{"formula": "Ag₂HfF₆", "sg": "P2₁/c", "xc": "DFT (r2SCAN)", "r2SCAN Eg w/o SOC [eV]": 2.88}